| Crystal | Space group | System | Theory | Remark | Result |
|---|---|---|---|---|---|
| W₂VS₄Se₂ | P3m1, no. 156 | antiferromagnetic order between adjacent (101̄0) planes | rev-vdW-DF2 | - | calculated energy gap 0.00 eV |
| ordered Sn₀.₅Ge₀.₅Se | Fd3̄m, no. 227 | - | GGA-PBEsol | - | enthalpy of formation -0.34 eV atom⁻¹ |
| HNiS₂ | Pmn2₁, no. 31 | - | rev-vdW-DF2 | - | reflectance at 589 nm 45.33 %; n at 589 nm 2.467; k at 589 nm 2.456; n at 193 nm 1.602; k at 193 nm 0.918 |
| Mg₃MnN₂O | P4/mmm, no. 123 | - | CHGNet 0.3.0 (machine-learned potential) | - | bulk elastic modulus 94 GPa |
| HfNi₃Si₄ | Pm, no. 6 | -3% isotropic strain within the (010) plane | r²SCAN | - | largest Ni–ligand distance in the first coordination shell 2.486 angstrom; εzz (z normal to the (010) plane) 3.393 % |
| Mg₂SiS₄ | P3̄m1, no. 164 | -2% [112̄0] uniaxial strain | r²SCAN | - | direction-averaged hole mass mh (harmonic mean) 1.185 m_e; ΔE vs. the undeformed cell 1.737 meV/atom; stress along the uniaxial loading direction (positive for tension) -1.389 GPa |
| LaZnGe | P63/mmc | - | HSE | - | lowest zone-centre optic mode frequency (negative when imaginary) 71.38 cm^-1 |
| NbW2S5Te | Cm | - | GFN1-xTB (tight binding) | - | atomic volume 17.2 Å³/atom |
| CrVO4-type PVO₄ | Cmcm, no. 63 | UUDD spin arrangement | HSE03 | - | total magnetic moment per atom 0.00 μB per atom |
| Ta₆VFe | Pmmm, no. 47 | - | PBEsol+DMFT | - | highest long-lived on-site d-electron moment in the paramagnetic (PM) phase 0.451 μ_B; largest instantaneous d-shell moment m_inst 1.873 μ_B; quasiparticle mass enhancement 1/Z 1.185 |
| MgWN2 | P63/mmc | - | DFT-LDA | - | direction-averaged hole mass mh (harmonic mean) 0.368 m_e |
| Ba₂SrFe₃O₉ | P3̄m1, no. 164 | +0.75% shear deformation between [112̄0] and [11̄00] | r2SCAN+rVV10 | - | average DOS within approximately ±0.4 eV of the Fermi level 0.158 states/eV per atom; degree of spin polarisation around EF 31.16 %; maximum local spin moment 3.405 μ_B |
| C₁₀Br₈N₂ | P2₁/c, no. 14 | at a pressure of 2 GPa | optPBE-vdW | - | atomic volume 18.9 Å³/atom |
| ordered Cd₀.₈Zn₀.₂S | R3m, no. 160 | +1.6% isotropic strain within the (0001) plane | HSE | - | calculated minimum direct band gap 2.191 eV |
| Fe3Ir2PdNi6 | Pmm2 | +2.4% biaxial strain in the (001) plane, other dimensions held | GGA-PBEsol | - | total magnetic moment per atom 1.13 μB per atom |
| Au5Cu3 | P4/mmm | - | r²SCAN | - | average DOS within approximately ±0.2 eV of the Fermi level 0.263 states/eV per atom |
| FeCu₄S₅ | I4̄, no. 82 | - | HSE | doubtful: it includes the strain energy of another functional's geometry | enthalpy of formation -0.26 eV atom⁻¹ |
| C₄H₇BrINTe₂ | Cc, no. 9 | +1% [001] uniaxial strain | HSE | - | atomic volume 18.6 Å³/atom |
| ScSeF | C2/m | - | rev-vdW-DF2 | doubtful | average electron effective mass 0.97 m_e |
| Hf₂Sn₃S₂Se₈ | P3m1, no. 156 | +1.5% isotropic strain within the (0001) plane | r2SCAN+D3(BJ) | - | calculated energy gap 0.91 eV |
| In₅Al₂N₃Sb₄ | R3m, no. 160 | - | PET-OMAD-S (machine-learned potential) | - | atomic volume 23.8 Å³/atom |
| Cu2InAlO4 | P2/m | -1% biaxial strain in the (100) plane | HSE | - | calculated minimum direct band gap 2.279 eV |
| Ti₄W₅ | P3̄m1, no. 164 | +1% isotropic strain within the (101̄0) plane | GGA-PBEsol | - | atomic volume 15.7 Å³/atom |
| ordered Sr₀.₅Ca₀.₅AuSn | P3̄m1, no. 164 | - | r²SCAN | - | lattice parameter a 4.810 angstrom; unit-cell edge length c 7.656 angstrom; theoretical density 8.218 g/cc; mean distance to the closest neighbouring atom 2.970 angstrom |
| FeNi₂Ga | P4/mmm, no. 123 | - | GGA-PBEsol | - | lattice parameter a 3.572 angstrom; unit-cell edge length c 3.539 angstrom; theoretical density 8.935 g/cc; mean distance to the closest neighbouring atom 2.514 angstrom; distance from gallium to the closest atom in its first coordination shell 2.514 angstrom; largest Ga–ligand distance in the first coordination shell 2.526 angstrom |
| HfTa₆P₄ | P6̄m2, no. 187 | - | DFT-LDA | - | average DOS within approximately ±0.4 eV of the Fermi level 0.676 states/eV per atom |
| ZrMo₂O₈ | C2/m, no. 12 | -0.8% [001] uniaxial strain | vdW-DF-cx | - | calculated energy gap 2.83 eV |
| CdSnN₂ | I4̄2d, no. 122 | - | GGA-PBEsol | - | enthalpy of formation 0.14 eV atom⁻¹ |
| MgAg₂TiSe₄ | I4̄, no. 82 | - | GGA-PBEsol | - | stiffness matrix element C13 50.49 GPa; stiffness matrix element C33 63.08 GPa; stiffness matrix element C44 11.20 GPa; polycrystalline Poisson's ratio ν (Hill average) 0.417; isotropic aggregate VP 3.712 km s⁻¹; transverse sound velocity vt of the polycrystalline aggregate 1.402 km s⁻¹ |
| Ba3Co2O6 | I4/mmm | - | r²SCAN | - | total magnetic moment per atom 0.00 μB per atom |
| Zn8Pb | I4/mmm | - | r²SCAN | - | atomic volume 16.5 Å³/atom |
| Pt3Ag5 | Cmmm | +6.75% shear strain between [100] and [010] | TM | - | calculated energy gap 0.00 eV |